compound & space group & system & method & remark & result \\
\hline
Ni4 Pb1 Ta1(001) slab & P4/nmm & slab: large & DFT (r2SCAN) & - & E_ads(H) from r2SCAN -0.41 eV; E_ads(S) from r2SCAN -0.40 eV; difference in adsorption energies (H minus S) at the r²SCAN level -0.01 eV \\
Ga1 Ni3 Sb1(11-20) slab & P-6m2 & slab: large & DFT (r2SCAN) & - & E_ads(H) from r2SCAN -0.71 eV \\
O2 Ta11 & P1 & - & DFT (r2SCAN) & - & E_ads(H) from r2SCAN -1.12 eV \\
ordered TiGe0.5Si1.5 & C2 & - & DFT (r2SCAN) & −0.25 eV and −0.55 eV on other faces & E_ads(H) from r2SCAN -0.22 eV \\
Nb1 Ni1 O4(40-1) slab & C2/m & - & DFT (r2SCAN) & - & E_ads(H) from r2SCAN -1.71 eV \\
NiPt2PbSb2 & P63/mmc & (10-10) surface & DFT (r2SCAN) & - & E_ads(H) from r2SCAN -0.37 eV; E_ads(S) from r2SCAN -0.49 eV; difference in adsorption energies (H minus S) at the r²SCAN level 0.12 eV \\
Ge2 Mo1(0001) slab & P6222 & slab: large & DFT (r2SCAN) & - & E_ads(H) from r2SCAN -0.34 eV; E_ads(S) from r2SCAN -1.33 eV; difference in adsorption energies (H minus S) at the r²SCAN level 0.99 eV \\
As1 Cu2 Sb1 Te2(010) slab & Pmn21 & slab: large & DFT (r2SCAN) & - & E_ads(H) from r2SCAN 0.74 eV \\
C2 O1 Ti6(110) slab & P42/mnm & - & DFT (r2SCAN) & - & E_ads(H) from r2SCAN -1.17 eV \\
Cu3 Ir4 O12(310) slab & Im-3 & - & DFT (r2SCAN) & - & E_ads(H) from r2SCAN -1.58 eV; ΔE_ads(CH3) at the r²SCAN level -0.40 eV; r²SCAN adsorption energy difference ΔE_H − ΔE_CH3 -1.18 eV \\
Cu5O & I4/mmm & (001) surface, slab: large & DFT (r2SCAN) & - & E_ads(H) from r2SCAN -0.57 eV; E_ads(O) from r2SCAN 2.07 eV; difference in adsorption energies (H minus O) at the r²SCAN level -2.64 eV \\
K1 S4 Ti2(001) slab & P21/m & slab: large & DFT (r2SCAN) & - & E_ads(H) from r2SCAN 0.73 eV \\
As1 Ni1 Sb1(100) slab & P213 & slab: large & DFT (r2SCAN) & - & E_ads(H) from r2SCAN 0.21 eV; ΔE_ads(CO) at the r²SCAN level -0.92 eV; r²SCAN adsorption energy difference ΔE_H − ΔE_CO 1.13 eV \\
Ti3AlGeSi4 & Cmcm & (010) surface & DFT (r2SCAN) & - & E_ads(H) from r2SCAN -0.10 eV \\
Ba2 Cu13 La2(0001) slab & R-3m & slab: large & DFT (r2SCAN) & - & E_ads(H) from r2SCAN -0.51 eV; ΔE_ads(CH3) at the r²SCAN level 0.20 eV; r²SCAN adsorption energy difference ΔE_H − ΔE_CH3 -0.72 eV \\
Au10 Cu2 Pd3(001) slab & Cm & slab: large & DFT (r2SCAN) & - & E_ads(H) from r2SCAN -0.04 eV; E_ads(O) from r2SCAN 1.71 eV; difference in adsorption energies (H minus O) at the r²SCAN level -1.75 eV \\
B1 Fe1(10-11) slab & R-3m & slab: large & DFT (r2SCAN) & - & E_ads(H) from r2SCAN -0.48 eV \\
Cr1 Hf1 Nb10 Te16(10-1) slab & Pm & slab: large & DFT (r2SCAN) & - & E_ads(H) from r2SCAN -0.78 eV; E_ads(N) from r2SCAN -1.19 eV; difference in adsorption energies (H minus N) at the r²SCAN level 0.40 eV \\
NbCu3Pb10 & I4/m & (001) surface, slab: large & DFT (r2SCAN) & - & E_ads(H) from r2SCAN 0.34 eV \\
Ni4 O3(001) slab & P2/m & slab: large & DFT (r2SCAN) & - & E_ads(H) from r2SCAN 0.38 eV; E_ads(S) from r2SCAN 1.14 eV; difference in adsorption energies (H minus S) at the r²SCAN level -0.76 eV \\
Hf1 Hg4 Ti2(001) slab & I4/mmm & slab: large & DFT (r2SCAN) & - & E_ads(H) from r2SCAN 0.32 eV; ΔE_ads(OH) at the r²SCAN level 0.29 eV; r²SCAN adsorption energy difference ΔE_H − ΔE_OH 0.03 eV \\
Au4 Pt10 W1(001) slab & C2/m & slab: large & DFT (r2SCAN) & - & E_ads(H) from r2SCAN -0.51 eV; ΔE_ads(OOH) at the r²SCAN level 3.90 eV; r²SCAN adsorption energy difference ΔE_H − ΔE_OOH -4.42 eV \\
Cu7Si2 & Cmcm & (001) surface, slab: large & DFT (r2SCAN) & - & E_ads(H) from r2SCAN 0.26 eV \\
Nb2B3 & Cmcm & (131) surface & DFT (r2SCAN) & - & E_ads(H) from r2SCAN -0.59 eV; E_ads(Cl) from r2SCAN -1.73 eV; difference in adsorption energies (H minus Cl) at the r²SCAN level 1.14 eV \\